[optB88-vdW] hexagonal In15HfPt24 (space group P-6m2): density of states within about 0.4 eV of the Fermi energy = 0.250 states/eV per atom
[DFT (r2SCAN)] tetragonal Rb2SeF4Br2 (space group I4/mmm), Rb-site Ba (BaRb), 1 in 8 (remark: doubtful): total spin moment ms of the cell = 0.333 μB, max. atomic spin moment ms = 0.026 μB
[DFT (r2SCAN)] orthorhombic Ag2LiKI4 (space group I222): mean atomic volume = 35.8 Å^3/atom
[DD-r2SCANH] 2H delafossite AlCuO2: calculated largest gap near EF = 4.047 eV, calculated E_LUMO − E_HOMO = 4.047 eV
[DFT-PBEsol] clinopyroxene MgGeO3 (space group C2/c), Mg-site Ca (CaMg) (site 2 of 2), 1 in 8: substitution energy E_sub = -0.60 eV
[DFT (LDA)] cubic W2NbTa (space group F-43m): bulk elastic modulus = 269 GPa
[N12-SX] tetragonal Mg2GeSiN4 (space group I-4): calculated band gap = 4.88 eV
[DFT-PBEsol] cubic MoMgRa2O6 (space group Fm-3m): calculated largest gap near EF = 2.208 eV, calculated E_LUMO − E_HOMO = 2.208 eV